Computed values

Calculations on orthorhombic BaF2 with r2SCAN shifted to the HSE06 gap yield a refractive index at 589 nm for light polarized along a of 1.56, a refractive index at 589 nm for light polarized along b of 1.56 and an index of refraction along c at a wavelength of 589 nm of 1.57. Measurements on BaF2 (Pnma) find a refractive index of 1.518 (9-coordinated Ba, at 589 nm, mean over crystal directions if anisotropic). With r²SCAN, we obtain for Ta4MoCr (P4/mmm) an unscreened Drude plasma energy of 5.93 eV, a minimum unscreened plasma energy over polarizations of 3.58 eV, a lowest plasmon energy of 14.70 eV, a solar absorptance at zero transmittance of 38 %, a light transmittance τv of a 10 nm layer of 19 % and a spectral width of the indefinite-permittivity range of 0.00 eV. With r2SCAN+rVV10, we obtain for Rb2CuTaTe4 (Fddd) a mean Bader basin volume V_Bader of Rb of 30.3 Å3, a mean Bader basin volume V_Bader of Cu of 16.2 Å3, a mean Bader basin volume V_Bader of Ta of 18.3 Å3 and a mean Bader basin volume V_Bader of Te of 48.3 Å3. Calculations on Rb3U2PuTe6 (No. 12) with r2SCAN+rVV10 yield a minimum uranium–tellurium bond distance d_min of 3.17 Å, a minimum plutonium–tellurium bond distance d_min of 3.18 Å and a minimum rubidium–tellurium bond distance d_min of 3.63 Å. With r²SCAN, we obtain for TiAlB4 (No. 71) a ΔEf of -0.53 eV atom⁻¹. With r2SCAN+rVV10 shifted to the HSE06 gap, we obtain for Rb2SiS3 (No. 12) a direct absorption onset at α = 1 μm⁻¹ of 4.52 eV, a calculated absorption onset relative to the band gap of 0.61 eV, a direct absorption onset at α = 10 μm⁻¹ of 4.97 eV, a direct optical absorption coefficient α at λ = 589 nm of 0.00 per μm and an ideal solar cell efficiency η (thickness L = 0.5 μm, direct absorption) of 0.0 %. Calculations on Ni5Zn2Al (No. 139) with r²SCAN yield an interband contribution to ε2 at 0.5 eV of 70, an interband contribution to ε2 at 0.75 eV of 48, an interband contribution to ε2 at 1 eV of 49, an interband contribution to ε2 at 1.25 eV of 46, an interband contribution to ε2 at 1.5 eV of 30 and an interband contribution to ε2 at 2 eV of 15. With r²SCAN, we obtain for SrPt2Au10 (No. 69) an orbital-resolved DOS at EF for Sr 4d (eV⁻¹ per Sr atom) of 0.16, an orbital-resolved DOS at EF for Pt 5d (eV⁻¹ per Pt atom) of 0.38 and an orbital-resolved DOS at EF for Au 5d (eV⁻¹ per Au atom) of 0.080. Calculations on AlTaO4 (No. 30) with r²SCAN yield a calculated dE_g^dir/d ln V of -3.88 eV and a bulk modulus of 221 GPa. With r2SCAN+rVV10 shifted to the HSE06 gap, we obtain for C17H16ClNO2 (No. 2) a refractive index n (λ → ∞) of 1.77, an ε_inf of 3.15, an optical constant n at 589 nm of 1.83, an optical birefringence (λ → ∞) of 0.230, an optical birefringence at 589 nm of 0.262 and an Abbe no. of 19. With HSE, we obtain for Ba2CrF6 (No. 64) a largest unsigned sphere-projected magnetic moment among chromium sites of 3.07 Bohr magnetons. With r²SCAN, we obtain for CaYPd2 (P4/mmm) an interband contribution to ε2 at 3 eV of 5.4 and an interband contribution to ε2 at 5 eV of 7.4.